Calculated properties

Compound & Symmetry & Case & Functional & Remark & Result \\
\hline
CaF2-type cobalt disilicide (111) & - & film thickness 12.3 Å & r2SCAN & - & surface energy γ 1.7 J m⁻² \\
TlGa3Ge4Te4 & Cm, #8 & 2D sheet, 2 layers thick & revPBE+D3(BJ) & doubtful & ionization potential (IP) 4.4 eV \\